Simulation summary

r2SCAN predicts that the (100) surface of Cs2AuH5 [I4mm] (12.4 Å film) has a surface energy of 0.16 J/m².
vdW-DF2 predicts that monoclinic Na4GaI5(110) surface [C2/m] (t_film = 8.6 Å) (remark: doubtful: it includes the strain energy of another functional's geometry) has a surface energy of 0.32 J/m².
PBEsol predicts that a substitutional potassium impurity at the titanium site in cubic Sn1 Ti3 [Pm-3m, no. 221] (sublattice concentration 1/24) has a substitution energy of 3.54 eV.
LDA gives the Ni_Cu defect in trigonal Cu2Al3 [P-3m1] (1/12 substitution) a density of states within about 0.4 eV of the Fermi level of 0.267 states/eV per atom.
LDA predicts that the Vac_Ti× defect (site 1 of 2) in rhombohedral Ti6VMoC4 [R3m] (supercell of 24 atoms) has a density of states within about 0.4 eV of the Fermi level of 0.685 states/eV per atom.
HSE06+D3 predicts that orthorhombic AuAsSe [Pca21] has a computed band gap of 0.90 eV.
PBEsol gives the P_O defect (site 2 of 3) in clinopyroxene magnesium metagermanate [C2/c] (1/24 substitution) a substitution energy of 6.42 eV.
optPBE-vdW gives monoclinic ordered Cs0.2Rb0.8F(010) surface [C2/m] (t_film = 8.0 Å) an ionization potential of 5.49 eV.
HSE06 predicts that monoclinic Mn2Hf3S8 [C2/m] has a formation energy of -1.53 eV per atom.
SevenNet-0 (machine-learned potential) predicts that tetragonal Sc2ZrCo3 [P4/mmm] has a formation energy of -0.38 eV per atom.
WC gives the Li_Fe defect (site 2 of 2) in 6H-BaFeO3 (1/6 substitution) a density of states within about 0.4 eV of the Fermi level of 0.203 states/eV per atom, a spin polarisation near the Fermi level of -16.95 %, a net spin moment of the cell of 16.94 μB and a largest spin moment on one atom of 3.577 μB.
PET-OMAD-S (machine-learned potential) gives monoclinic Sn2GeC [C2/m] a volume of 21.6 Å³ per atom.
r2SCAN gives tetragonal Ti6Ga2N [P4/mmm] a computed band gap of 0.00 eV.
DD-r2SCANH gives the Sb_Te defect in tetragonal CaAl2Te4 [I422] (1/16 substitution) a computed gap between filled and empty levels of 1.144 eV, a net spin moment of the cell of 1 μB and a largest spin moment on one atom of 0.454 μB.
r2SCAN predicts that the Ru_Sn× defect in tetragonal ordered RuGe0.5Sn0.5 [P4/mmm] (supercell of 32 atoms) has a largest shift of a host atom of 0.140 Å.
HSE06 predicts that Sn substituting for Ga in Sc2AgGa [P4/mmm] (1 in 8) has a substitution energy of 0.14 eV.